DFT results

[HSE06 on r2SCAN+rVV10 geometries] charge-compensated Ba-doped tetragonal ZrO2 (P42/nmc) with Ba on 3.12% of cation sites and vacancies on 1.56% of O sites, clamped to the polar phase's (111) plane at -1% biaxial strain, in its own lowest orientation, one quasi-random Zr31BaO63 cell (remark: not checked against measurements): E_HOMO − E_HOMO(polar Pca2_1 film), anion-aligned = -0.05 eV, CBO with respect to the polar Pca21 film, aligned at the anions = 0.20 eV
[HSE06 on r2SCAN+rVV10 geometries] antipolar o-HfO2 (Pbca) with 3.12% Mg cation substitution compensated by 1.56% vacancies on the O sublattice, clamped to the polar phase's (001) plane at 0% biaxial strain, in its own lowest orientation, one quasi-random Hf31MgO63 cell (remark: not checked against measurements): E_HOMO − E_HOMO(polar Pca2_1 film), anion-aligned = -0.08 eV, CBO with respect to the polar Pca21 film, aligned at the anions = 0.01 eV
[HSE06 on r2SCAN+rVV10 geometries] antipolar o-HfO2 (Pbca) with 3.12% Ba cation substitution compensated by 1.56% vacancies on the O sublattice, clamped to the polar phase's (001) plane at -1% biaxial strain, in its own lowest orientation, one quasi-random Hf31BaO63 cell (remark: not checked against measurements): E_HOMO − E_HOMO(polar Pca2_1 film), anion-aligned = -0.11 eV, CBO with respect to the polar Pca21 film, aligned at the anions = 0.08 eV
[HSE06 on r2SCAN+rVV10 geometries] antipolar orthorhombic (Pbca) HfO2, clamped to the polar phase's (111) plane at -2% biaxial strain, in its own lowest orientation (remark: not checked against measurements): E_HOMO − E_HOMO(polar Pca2_1 film), anion-aligned = -0.13 eV, CBO with respect to the polar Pca21 film, aligned at the anions = -0.19 eV
[HSE06 on r2SCAN+rVV10 geometries] polar Pca2₁ phase of HfO2 with 3.12 cat.% Ca and compensating vacancies on 1.56% of O sites, clamped to the polar phase's (001) plane at +3% biaxial strain, in its own lowest orientation, one quasi-random Hf31CaO63 cell (remark: not checked against measurements): E_HOMO − E_HOMO(polar Pca2_1 film), anion-aligned = -0.09 eV, CBO with respect to the polar Pca21 film, aligned at the anions = 0.06 eV
[HSE06 on r2SCAN+rVV10 geometries] yttrium and tantalum co-doped ZrO2, antipolar orthorhombic phase (Pbca), at 6.25% and 6.25% of cation sites, respectively, clamped to the polar phase's (001) plane at 0% biaxial strain, in its own lowest orientation, one quasi-random Zr28Y2Ta2O64 cell (remark: not checked against measurements): E_HOMO − E_HOMO(polar Pca2_1 film), anion-aligned = -0.13 eV, CBO with respect to the polar Pca21 film, aligned at the anions = -0.14 eV
[HSE06 on r2SCAN+rVV10 geometries] charge-compensated Sc-doped tetragonal ZrO2 (P42/nmc) with Sc on 6.25% of cation sites and vacancies on 1.56% of O sites, clamped to the polar phase's (111) plane at +3% biaxial strain, in its own lowest orientation, one quasi-random Zr30Sc2O63 cell (remark: not checked against measurements; the polar phase is strongly distorted; the tetragonal cell is distorted, and is tetragonal only on average): E_HOMO − E_HOMO(polar Pca2_1 film), anion-aligned = -0.03 eV, CBO with respect to the polar Pca21 film, aligned at the anions = 0.23 eV
[HSE06 on r2SCAN+rVV10 geometries] Ce-alloyed polar Pca2₁ Hf0.5Zr0.5O2 with Ce on 6.25% of cation sites, clamped to the polar phase's (001) plane at -1% biaxial strain, in its own lowest orientation, one quasi-random Hf15Zr15Ce2O64 cell (remark: not checked against measurements): E_HOMO − E_HOMO(polar Pca2_1 film), anion-aligned = 0.00 eV, CBO with respect to the polar Pca21 film, aligned at the anions = 0.00 eV